Computed values

crystal, space group, method, result
CaAuCd2, Cmcm, r²SCAN, volume per atom 23.2 A^3/atom
Lu4TcTe2, I4/mcm, r²SCAN+rVV10, ΔEf -0.88 eV per atom
Gd2CuCoO6, R-3, r²SCAN+U, ρ 8.26 g/cc; energy above the convex hull of competing phases 45 meV per atom
CuBe3, P63/mmc, GGA-PBE, magnetic moment 0.00 μB per atom
Ag2MgGeTe4, I-4, r²SCAN+rVV10, ΔEf -0.29 eV per atom
ZrSi2-type LuGe2, -, r²SCAN+rVV10, "fraction of incident solar radiation absorbed by a flat surface 36 %; plasmonic quality factor −ε1/ε2 at 633 nm 0.43; optical reflectance for 633 nm light 60 %; visible light transmittance of a film 10 nm thick 30 %; reflectivity difference ΔR between polarisations at λ = 633 nm 13 points; plasma frequency anisotropy ωp,mid/ωp,max along the principal axes 0.87"
LiRh6B4, P-6m2, r²SCAN, volume per atom 11.2 A^3/atom
Cs2YCuBr6, Fm-3m, r²SCAN, high-frequency relative permittivity 3.64; wavenumber of the softest optical phonon 27 cm-1; maximum phonon frequency ω_max at Γ (with NAC) 218 cm-1; Cu Einstein frequency (other atoms held fixed) 51 cm-1
α-CuAlCl4, -, "r²SCAN+rVV10, averaged at 300 K", direction-averaged hole mass 12.24 mₑ
NaSbSe2, C2/c, r²SCAN, electron effective mass 0.31 mₑ
PbSn2Se3, Cmc2_1, r²SCAN+rVV10, ΔEf -0.52 eV per atom
TlCu3Te3, P6_3/m, r²SCAN+rVV10, volume per atom 22.4 A^3/atom